DFT results

Q: What does PBE+D3(BJ) give for ordered In0.25Ga0.5Al0.25Se in P3m1, #156 ((0001)-plane biaxial strain: +2%)?
A: The strain perpendicular to the (0001) plane is -1.234 %.

Q: What does DFT-PBEsol give for magnesium metagermanate in R32, #155 ((0001)-plane biaxial strain: +1.2%)?
A: The strain perpendicular to the (0001) plane is -0.674 %.

Task: estimate the rev-vdW-DF2 result for ordered W0.25Mo0.75Se0.5Te1.5 in P3m1, #156 ((0001)-plane biaxial strain: +4.5%).
Answer: strain perpendicular to the (0001) plane -2.376 %

Q: What does DFT-PBE give for ordered Sc0.5Ga0.5N in R-3m, #166 ((0001)-plane biaxial strain: -1%)?
A: The strain perpendicular to the (0001) plane is 0.444 %.

Q: What does PBE+D3(BJ) give for BiSbSeTe2 in R3m, #160 ((0001)-plane biaxial strain: +2.4%)?
A: The strain perpendicular to the (0001) plane is -2.672 %.

Q: What does DFT-PBE give for ScInYN3 in P-3m1, #164 ((0001)-plane biaxial strain: -0.75%)?
A: The strain perpendicular to the (0001) plane is 0.375 %.

Q: What does DFT-PBEsol give for RhPd in R-3m, #166 ((0001)-plane biaxial strain: +1.5%)?
A: The strain perpendicular to the (0001) plane is -1.080 %.

Task: estimate the DFT-r2SCAN result for ordered HgS0.25Se0.75 in P3m1, #156 ((0001)-plane biaxial strain: -2.4%).
Answer: strain perpendicular to the (0001) plane 2.209 %

Task: estimate the DFT-r2SCAN result for TaVN2 in P-6m2 (+1% biaxial strain in the (0001) plane).
Answer: strain perpendicular to the (0001) plane -0.308 %

Q: What does DFT-PBE give for TaWN2 in P3m1 (+1.5% biaxial strain in the (0001) plane)?
A: The strain perpendicular to the (0001) plane is -1.341 %.

Q: What does PBE+D3(BJ) give for NbMoS3Se in P3m1, #156 ((0001)-plane biaxial strain: +2.4%)?
A: The strain perpendicular to the (0001) plane is -0.728 %.

Q: What does rev-vdW-DF2 give for h-boron nitride in P63/mmc, #194 ((0001)-plane biaxial strain: -1%)?
A: The strain perpendicular to the (0001) plane is -0.158 %.

Task: estimate the DFT-PBEsol result for indium(III) nitride ((0001)-plane biaxial strain: +2%).
Answer: strain perpendicular to the (0001) plane -1.626 %

Task: estimate the rev-vdW-DF2 result for ordered Ge0.5Si2Sn0.5C2 in P3m1, #156 ((0001)-plane biaxial strain: -0.75%).
Answer: strain perpendicular to the (0001) plane 0.114 %

Q: What does DFT-PBE give for Ni4GeSi3 in R3 (-2% biaxial strain in the (0001) plane)?
A: The strain perpendicular to the (0001) plane is 2.362 %.

Task: estimate the DFT-PBEsol result for RuCo2Ni2Si10 in R-3m, #166 ((0001)-plane biaxial strain: -1%).
Answer: strain perpendicular to the (0001) plane 0.675 %

Task: estimate the DFT-PBE result for hexagonal tungsten carbide ((0001)-plane biaxial strain: -2%).
Answer: strain perpendicular to the (0001) plane 0.751 %

Q: What does DFT-PBE give for CdMnO2 in R-3m, #166 ((0001)-plane biaxial strain: -1.2%)?
A: The strain perpendicular to the (0001) plane is 1.242 %.

Q: What does PBE+D3(BJ) give for hexagonal Sb2Te ((0001)-plane biaxial strain: +0.5%)?
A: The strain perpendicular to the (0001) plane is -0.539 %.

Task: estimate the DFT-PBEsol result for CaZnO2 in P3m1, #156 ((0001)-plane biaxial strain: +1%).
Answer: strain perpendicular to the (0001) plane -0.755 %

Task: estimate the DFT-PBE result for Mg2SnSiO6 in R3 (+1.5% biaxial strain in the (0001) plane).
Answer: strain perpendicular to the (0001) plane -0.775 %

Q: What does DFT-PBEsol give for thallium bismuth selenide in R-3m, #166 ((0001)-plane biaxial strain: -2.4%)?
A: The strain perpendicular to the (0001) plane is 2.763 %.

Task: estimate the PBE+D3(BJ) result for γ-GaSe in R3m (-2% biaxial strain in the (0001) plane).
Answer: strain perpendicular to the (0001) plane 1.275 %

Task: estimate the DFT-PBEsol result for copper chromium disulfide in R3m, #160 ((0001)-plane biaxial strain: -2%).
Answer: strain perpendicular to the (0001) plane 1.466 %

Q: What does DFT-PBEsol give for InScMn2O6 in P-3m1, #164 ((0001)-plane biaxial strain: -1.2%)?
A: The strain perpendicular to the (0001) plane is 1.165 %.

Task: estimate the PBE+D3(BJ) result for trigonal selenium ((0001)-plane biaxial strain: +1%).
Answer: strain perpendicular to the (0001) plane -0.494 %

Q: What does rev-vdW-DF2 give for NbWTe4 in P-6m2 (+2% biaxial strain in the (0001) plane)?
A: The strain perpendicular to the (0001) plane is -1.240 %.

Q: What does DFT-PBE give for ScYAl2O6 in P-3m1, #164 ((0001)-plane biaxial strain: -3%)?
A: The strain perpendicular to the (0001) plane is 3.052 %.

Task: estimate the PBE+D3(BJ) result for ordered W0.5Mo0.5SSe in P-6m2, #187 ((0001)-plane biaxial strain: -4.5%).
Answer: strain perpendicular to the (0001) plane 1.713 %

Q: What does DFT-PBEsol give for ordered InGa0.5Al0.5O3 in P-6m2, #187 ((0001)-plane biaxial strain: +1%)?
A: The strain perpendicular to the (0001) plane is -0.921 %.

Q: What does DFT-PBE give for wurtzite aluminum antimonide ((0001)-plane biaxial strain: +0.5%)?
A: The strain perpendicular to the (0001) plane is -0.219 %.

Q: What does PBE+D3(BJ) give for ordered In0.75Ga0.25Se0.5S0.5 in P3m1, #156 ((0001)-plane biaxial strain: +3%)?
A: The strain perpendicular to the (0001) plane is -2.123 %.